r2SCAN+rVV10 predicts that Hf0.5Zr0.5O2:Ba (3.12 cat%) in the monoclinic P21/c phase with compensating V_O on 1.56% of sites (lattice-matched to the polar phase's (111) plane under +2% biaxial strain, own minimum-energy orientation, cation disorder from a single Zr16Hf15BaO63 SQS) has a mean Bader charge of Ba of 1.52 e, a mean Bader charge of Hf of 2.71 e, a mean Bader charge of Zr of 2.67 e and a mean Bader charge of O of -1.35 e.
r2SCAN+rVV10 predicts that the etch step (*N)SiF3 + HF(g) + NH3(g) → *NH + NH3(g) + SiF4(g) (HF breaking the last Si-N back bond, with NH3 as the proton's relay; once the site has reacted with 2 HF) on amorphous Si3N4 surface with 4.3 F/nm² and 4.3 NH/nm² (four-coordinate Si site, Si-F = 1.57/1.58/1.58 Å and Si-N = 1.67 Å in the initial state, 1.67 Å bond dissociates, 1.16 nm² periodic cell) (remark: one patch of a glass that a learned potential made; one site of one small amorphous model; the surface is metastable, as it has a lower form) has a zero-point correction to the activation barrier (from the adsorbed state) of -0.01 eV, a zero-point correction to the transition-state energy (relative to the separated reactants) of 0.12 eV and a zero-point correction to the co-adsorption energy of both molecules before reaction of 0.14 eV.
optB88-vdW//r2SCAN+rVV10 gives the reaction Ru(acac)2(CO)2 → Ru(acac)(CO)2* + acac* (with further changes of bonds; Ru(acac)2(CO)2 = bis(acetylacetonato)dicarbonylruthenium) on bare C54 TiSi2(001) surface (A = 1.57 nm² per cell) (remark: r2SCAN+rVV10 missed its lab check on barriers; a higher saddle may lie on the way; crowded by its periodic images; its electronic state is in doubt; other bonds change too; the slab has a lower form) a transition-state energy (relative to the separated reactants) of -3.27 eV.
rev-vdW-DF2 gives Ti(CH2)(CH3)(ads) on TiSi(210) (Si-term., b < c < a) (remark: this method missed its lab check) a formation energy (against Ti(s), CH4(g) and H2(g)) of 0.99 eV.
ωB97X-D3(BJ) gives gaseous CHFBrI (name: bromofluoroiodomethane) a C-H distance of 1.086 Å, a C-F distance of 1.353 Å, a C-Br distance of 1.919 Å, a C-I distance of 2.120 Å, a Br-C-F angle of 110 degrees and a Br-C-H angle of 108 degrees.
PBEsol on rescaled r2SCAN geometries predicts that a self-supporting film (orientation (110), thickness 0.75 nm) of cobalt disilicide in Fm-3m, #225 (4 ML thick) (remark: not checked against measurements) has an excess energy over the bulk crystal (0 K) of 0.413 eV/atom and an excess energy per nominal surface area (0 K) of 1.99 J/m².
LAK on r2SCAN geometries gives a Zn atom (bonded to 4 O; 2.54 Å from the defect) at interstitial H (charge -1; as a hydroxyl; nearest metals Zn at 2.5 Å, In at 2.7 Å, Zn at 2.7 Å, Ga at 3.0 Å and Zn at 3.2 Å) in low-density non-crystalline InGaZnO4 (mass density 5.24 g/cm³) (remark: such values missed their lab check; a learned potential made the glass; metals trap two of the electrons, and in HSE06 such forms are almost never as stable as charge +1; includes a lasting rearrangement of the glass) a quadrupole coupling C_Q of ⁶⁷Zn of -26.2 MHz.
ωB97M-V//ωB97X-D3(BJ) gives the gas-phase dissociation InMe2(tBu) → InMe(tBu) + CH3 (remark: not checked against measurements) a bond dissociation energy at 0 K of 2.68 eV.